| compound | case | method | remark | segregation energy at the preferred site with respect to the substitutional position in bulk Mo (negative = exothermic) [eV] |
|---|---|---|---|---|
| Cl at the Σ11 (332)[11̄0] symmetric tilt grain boundary in bcc Mo | one solute per 0.93 nm² of boundary area | PBEsol | the same calculation in r2SCAN missed its lab check | -1.56 |
| Ru at the coincidence boundary between Mo (110) and TiN (001) | Γ = 1/0.84 atoms/nm², 12:10 interface supercell, twisted by 26.2°, TiN lattice strained -1.9% and -4.1% | PBEsol | not checked against measurements; an idealized interface, with no sites tried inside the TiN | -0.77 |